## Cu2BeSiTe4 [I-42m], free holes
HSE06+SOC results
largest ratio of power factor to scattering time at room temperature: 4.8 ×10¹⁰ W/(m K² s)
largest ratio of power factor to scattering time at 600 K: 18 ×10¹⁰ W/(m K² s)
largest ratio of power factor to scattering time at 900 K: 40 ×10¹⁰ W/(m K² s)

## Sb3AsS6 [Pmc2_1], free holes
r²SCAN+SOC results
remark: The undoped crystal's own electrons and holes change the coefficient by 10 μV/K or more up to 10¹⁸ per cm³ at 900 K, and the second set's often at heavier doping and lower temperature too. Those values hang on the gap, and on giving electrons and holes the same relaxation time. r2SCAN usually makes a gap too narrow. HSE06 gives these bands a gap of 1.42 eV
largest ratio of power factor to scattering time at room temperature: 10 ×10¹⁰ W/(m K² s)
largest ratio of power factor to scattering time at 600 K: 16 ×10¹⁰ W/(m K² s)
largest ratio of power factor to scattering time at 900 K: 26 ×10¹⁰ W/(m K² s)

## ThGeO4 [I4_1/a], electrons in the conduction band
r²SCAN+SOC results
maximum power factor per unit relaxation time (PF/τ) for Seebeck magnitudes ≥ 100 μV/K at room temperature: 3.1 ×10¹⁰ W/(m K² s)

## BeSnAsP [I212121], holes
r²SCAN+SOC results
remark: The undoped crystal's own electrons and holes change the coefficient by 10 μV/K or more up to 10¹⁸ per cm³ at 900 K, and the second set's often at heavier doping and lower temperature too. Those values hang on the gap, and on giving electrons and holes the same relaxation time. r2SCAN usually makes a gap too narrow. HSE06 gives these bands a gap of 1.33 eV
maximum power factor per unit relaxation time (PF/τ) for Seebeck magnitudes ≥ 100 μV/K at room temperature: 6.4 ×10¹⁰ W/(m K² s)
maximum power factor per unit relaxation time (PF/τ) for Seebeck magnitudes ≥ 100 μV/K at 600 K: 29 ×10¹⁰ W/(m K² s)

## Rb2SnO2 [P2_12_12_1], electrons in the conduction band
r²SCAN+SOC results
largest ratio of power factor to scattering time at room temperature: 9.6 ×10¹⁰ W/(m K² s)
largest ratio of power factor to scattering time at 600 K: 19 ×10¹⁰ W/(m K² s)
largest ratio of power factor to scattering time at 900 K: 23 ×10¹⁰ W/(m K² s)

## γ-InSe [R3m], electrons
r²SCAN+SOC results
maximum power factor per unit relaxation time (PF/τ) for Seebeck magnitudes ≥ 100 μV/K at 600 K: 3.8 ×10¹⁰ W/(m K² s)
maximum power factor per unit relaxation time (PF/τ) for Seebeck magnitudes ≥ 100 μV/K at 900 K: 7.9 ×10¹⁰ W/(m K² s)

## Sn(PO4)F [Pnma], free holes
r²SCAN+SOC results
largest ratio of power factor to scattering time at room temperature: 15 ×10¹⁰ W/(m K² s)
largest ratio of power factor to scattering time at 600 K: 18 ×10¹⁰ W/(m K² s)
largest ratio of power factor to scattering time at 900 K: 17 ×10¹⁰ W/(m K² s)

## ZnInGaTe2Se2 [P1], free holes
r²SCAN+SOC results
largest ratio of power factor to scattering time at room temperature: 7.6 ×10¹⁰ W/(m K² s)
largest ratio of power factor to scattering time at 600 K: 24 ×10¹⁰ W/(m K² s)
largest ratio of power factor to scattering time at 900 K: 39 ×10¹⁰ W/(m K² s)

## HfNiSi [Pnma], electrons in the conduction band
HSE06+SOC results
largest ratio of power factor to scattering time at room temperature: 11 ×10¹⁰ W/(m K² s)
largest ratio of power factor to scattering time at 600 K: 30 ×10¹⁰ W/(m K² s)
largest ratio of power factor to scattering time at 900 K: 43 ×10¹⁰ W/(m K² s)

## ordered In0.25Al0.75As [P-43m], free holes
r²SCAN+SOC results
maximum power factor per unit relaxation time (PF/τ) for Seebeck magnitudes ≥ 100 μV/K at room temperature: 9.8 ×10¹⁰ W/(m K² s)
maximum power factor per unit relaxation time (PF/τ) for Seebeck magnitudes ≥ 100 μV/K at 600 K: 38 ×10¹⁰ W/(m K² s)

## CaZn2As2 [P-3m1], holes
HSE06+SOC results
largest ratio of power factor to scattering time at room temperature: 4.4 ×10¹⁰ W/(m K² s)
largest ratio of power factor to scattering time at 600 K: 16 ×10¹⁰ W/(m K² s)
largest ratio of power factor to scattering time at 900 K: 33 ×10¹⁰ W/(m K² s)

## Ba3NF3 [P21/m], electrons
HSE06+SOC results
largest ratio of power factor to scattering time at room temperature: 6.5 ×10¹⁰ W/(m K² s)
largest ratio of power factor to scattering time at 600 K: 15 ×10¹⁰ W/(m K² s)
largest ratio of power factor to scattering time at 900 K: 26 ×10¹⁰ W/(m K² s)

## Ag2GeTe2S [Cmc2_1], free holes
HSE06+SOC results
largest ratio of power factor to scattering time at room temperature: 6.6 ×10¹⁰ W/(m K² s)
largest ratio of power factor to scattering time at 600 K: 20 ×10¹⁰ W/(m K² s)
largest ratio of power factor to scattering time at 900 K: 32 ×10¹⁰ W/(m K² s)

## Mg2Te3O8 [C2/c], electrons in the conduction band
r²SCAN+SOC results
largest ratio of power factor to scattering time at room temperature: 14 ×10¹⁰ W/(m K² s)
largest ratio of power factor to scattering time at 600 K: 24 ×10¹⁰ W/(m K² s)
largest ratio of power factor to scattering time at 900 K: 28 ×10¹⁰ W/(m K² s)

## Cu2CdSnTe3Se [Cm], free holes
r²SCAN+SOC results
remark: The undoped crystal's own electrons and holes change the coefficient by 10 μV/K or more up to 10¹⁹ per cm³ at 300 K, up to 10²⁰ at 600 K and up to 10²⁰ at 900 K, and the second set's often at heavier doping and lower temperature too. Those values, of which some even have their sign reversed, hang on the gap, and on giving electrons and holes the same relaxation time. r2SCAN usually makes a gap too narrow. HSE06 gives these bands a gap of 0.51 eV
largest ratio of power factor to scattering time at room temperature: 5.7 ×10¹⁰ W/(m K² s)
largest ratio of power factor to scattering time at 600 K: 22 ×10¹⁰ W/(m K² s)
largest ratio of power factor to scattering time at 900 K: 43 ×10¹⁰ W/(m K² s)

## Sr3B6O11F2 [P21], electrons
r²SCAN+SOC results
largest ratio of power factor to scattering time at room temperature: 3.2 ×10¹⁰ W/(m K² s)
largest ratio of power factor to scattering time at 600 K: 8.8 ×10¹⁰ W/(m K² s)
largest ratio of power factor to scattering time at 900 K: 15 ×10¹⁰ W/(m K² s)

## Sr4N2S [Cmcm], free holes
HSE06+SOC results
largest ratio of power factor to scattering time at room temperature: 6.0 ×10¹⁰ W/(m K² s)
largest ratio of power factor to scattering time at 600 K: 14 ×10¹⁰ W/(m K² s)
largest ratio of power factor to scattering time at 900 K: 19 ×10¹⁰ W/(m K² s)

## Cs3BP2 [C2/c], free holes
r²SCAN+SOC results
largest ratio of power factor to scattering time at room temperature: 12 ×10¹⁰ W/(m K² s)
largest ratio of power factor to scattering time at 600 K: 14 ×10¹⁰ W/(m K² s)
largest ratio of power factor to scattering time at 900 K: 15 ×10¹⁰ W/(m K² s)

## MoCr2Si6 [C222], free holes
r²SCAN+SOC results
remark: The undoped crystal's own electrons and holes change the coefficient by 10 μV/K or more up to 10¹⁹ per cm³ at 600 K and up to 10²⁰ at 900 K, and the second set's often at heavier doping and lower temperature too. Those values hang on the gap, and on giving electrons and holes the same relaxation time. HSE06 gives these bands a gap of 1.10 eV
maximum power factor per unit relaxation time (PF/τ) for Seebeck magnitudes ≥ 100 μV/K at room temperature: 10 ×10¹⁰ W/(m K² s)

## CdAlCl4 [P-1], electrons in the conduction band
r²SCAN+SOC results
largest ratio of power factor to scattering time at room temperature: 3.6 ×10¹⁰ W/(m K² s)
largest ratio of power factor to scattering time at 600 K: 8.2 ×10¹⁰ W/(m K² s)
largest ratio of power factor to scattering time at 900 K: 11 ×10¹⁰ W/(m K² s)

## Sr2SiSe2S2 [P2_1/m], electrons in the conduction band
HSE06+SOC results
largest ratio of power factor to scattering time at room temperature: 6.0 ×10¹⁰ W/(m K² s)
largest ratio of power factor to scattering time at 600 K: 18 ×10¹⁰ W/(m K² s)
largest ratio of power factor to scattering time at 900 K: 33 ×10¹⁰ W/(m K² s)

## CuPO3 [R-3], electrons in the conduction band
r²SCAN+SOC results
largest ratio of power factor to scattering time at room temperature: 3.9 ×10¹⁰ W/(m K² s)
largest ratio of power factor to scattering time at 600 K: 9.9 ×10¹⁰ W/(m K² s)
largest ratio of power factor to scattering time at 900 K: 15 ×10¹⁰ W/(m K² s)

## TiCoAs [Pnma], electrons in the conduction band
r²SCAN+SOC results
remark: The undoped crystal's own electrons and holes change the coefficient by 10 μV/K or more up to 10²⁰ per cm³ at 300 K, up to 10²¹ at 600 K and up to 10²¹ at 900 K, and the second set's often at heavier doping and lower temperature too. Those values hang on the overlap, and on giving electrons and holes the same relaxation time. r2SCAN can close a real gap. HSE06 gives these bands no gap
largest ratio of power factor to scattering time at room temperature: 4.5 ×10¹⁰ W/(m K² s)
largest ratio of power factor to scattering time at 600 K: 6.7 ×10¹⁰ W/(m K² s)
largest ratio of power factor to scattering time at 900 K: 4.0 ×10¹⁰ W/(m K² s)

## BaY2S4 [Pnma], electrons in the conduction band
r²SCAN+SOC results
largest ratio of power factor to scattering time at room temperature: 3.7 ×10¹⁰ W/(m K² s)
largest ratio of power factor to scattering time at 600 K: 10 ×10¹⁰ W/(m K² s)
largest ratio of power factor to scattering time at 900 K: 17 ×10¹⁰ W/(m K² s)